Computed values

- tetragonal NaLi2VO4 (space group I-42m, No. 121): DFT-PBEsol c13 49.10 GPa, c33 44.20 GPa, c44 40.71 GPa, isotropic Poisson ratio (VRH) 0.299, polycrystalline P-wave velocity 5.561 km s⁻¹, transverse wave speed cT in a polycrystalline solid 2.978 km s⁻¹
- trigonal Ge3C (space group P3m1, No. 156): PET-MAD-S 1.6 (machine-learned potential) Hill shear modulus 59.11 GPa, Young's modulus (Voigt–Reuss–Hill average) 146.9 GPa, c11 164.6 GPa, c12 49.74 GPa, c13 50.16 GPa, c33 236.7 GPa